First-principles data

According to PBEsol, a two-dimensional (2D) nanosheet of SnTaS₄ has a ΔEf of -0.69 eV per atom. According to PW91, trigonal ordered Ge₀.₅Sn₀.₅PbC [P3m1] (remark: doubtful: it includes the strain energy of another functional's geometry) has a ΔEf of 1.01 eV per atom. According to PBE, trigonal IrOTe [P3m1] has a ΔEf of 0.04 eV per atom. According to optB88-vdW, monoclinic ordered Sn₀.₂Ge₀.₈S₀.₂Se₀.₈ [C2/m] has a ΔEf of -0.33 eV per atom. At the PBEsol level, monoclinic Pt₂HfTaTe₈ [P2/m] shows a ΔEf of -0.34 eV per atom. According to MACE-MPA-0 (machine-learned potential), orthorhombic ordered Sn₀.₂₅Si₀.₇₅O₂ [Pmmm] has a ΔEf of -2.39 eV per atom. At the MACE-MPA-0 (machine-learned potential) level, orthorhombic ordered PbHf₀.₅Ti₀.₅O₃ [Imm2] shows a ΔEf of -2.59 eV per atom. At the r2SCAN level, trigonal NiCoRuSi₆ [P3m1] (remark: doubtful: it includes the strain energy of another functional's geometry) shows a ΔEf of -0.35 eV per atom. According to RPBE, orthorhombic ordered BaZr₀.₅Ti₀.₅O₃ [Amm2] has a ΔEf of -3.15 eV per atom. At the WC level, WReO6 [P4/mmm] (remark: doubtful: it includes the strain energy of another functional's geometry) shows a ΔEf of -1.94 eV per atom. At the r²SCAN+D3(BJ) level, W2Re2S7Se [Pm] shows a ΔEf of -0.66 eV per atom. At the MACE-MPA-0 (machine-learned potential) level, orthorhombic Zr₂CSi [Pmmn] shows a ΔEf of -0.63 eV per atom. According to LDA, trigonal IrCo₆ [P3̄m1] (remark: doubtful: it includes the strain energy of another functional's geometry) has a ΔEf of 0.08 eV per atom. At the r2SCAN level, hexagonal VWS₂Te₂ [P6̄m2] (remark: doubtful: it includes the strain energy of another functional's geometry) shows a ΔEf of -0.52 eV per atom. According to PET-OMat-S (machine-learned potential), YScSb4 [Amm2] has a ΔEf of -0.59 eV per atom. According to PBE, tetragonal ordered Ge₀.₂₅Sn₀.₇₅O [P4/mmm] has a ΔEf of -0.78 eV per atom. According to revTPSS, monoclinic NiPd₂PtSi₄ [Pm] (remark: doubtful: it includes the strain energy of another functional's geometry) has a ΔEf of -0.61 eV per atom. At the r2SCAN level, ZrW2MoN4 [P3m1] shows a ΔEf of -0.62 eV per atom. In the lab, CsReO4 (Pnma) shows a formation enthalpy of -1076 kJ/mol (298 K). According to vdW-DF, alpha-caesium perrhenate has a ΔEf of -2.25 eV per atom. At the PBEsol level, monoclinic AlMn₂As [P2₁] (remark: doubtful: it includes the strain energy of another functional's geometry) shows a ΔEf of -0.22 eV per atom. At the PBE+U level, orthorhombic GaCo₅Y₃Eu₂ [Cmcm] shows a ΔEf of -0.14 eV per atom. In experiments on AlP (F-43m), the formation enthalpy is -164.5 kJ/mol (298 K, relative to white phosphorus). At the PET-OMat-S (machine-learned potential) level, zincblende aluminum monophosphide shows a ΔEf of -0.63 eV per atom. According to r2SCAN, trigonal ordered Si₀.₅Ge₀.₅ [P3m1] (remark: doubtful: it includes the strain energy of another functional's geometry) has a ΔEf of 0.02 eV per atom. According to LDA, rhombohedral ordered NbSi₁.₅Ge₀.₅C₂ [R3m] has a ΔEf of 0.06 eV per atom. According to r2SCAN, monoclinic SnSi₄CGe₄ [Cm] has a ΔEf of 0.20 eV per atom. According to PBEsol, NbSiC2 [P3m1] has a ΔEf of 0.09 eV per atom. At the PET-MAD-S 1.6 (machine-learned potential) level, orthorhombic Ti₃NbSi₄ [Pmmm] shows a ΔEf of -0.48 eV per atom. At the MACE-MPA-0 (machine-learned potential) level, hexagonal Ga₂Al₂Cu₇ [P6̄m2] shows a ΔEf of -0.11 eV per atom. At the r2SCAN level, TiNbSi4 [F222] (remark: doubtful: it includes the strain energy of another functional's geometry) shows a ΔEf of -0.53 eV per atom. At the PBE level, hexagonal InNi₂ [P6₃/mmc] shows a ΔEf of -0.03 eV per atom. According to PBEsol, tetragonal Ag₃Se₂ [P4̄2₁m] has a ΔEf of -0.01 eV per atom. At the LDA level, rhombohedral TiZrHfTe₆ [R3] (remark: doubtful: it includes the strain energy of another functional's geometry) shows a ΔEf of -0.80 eV per atom.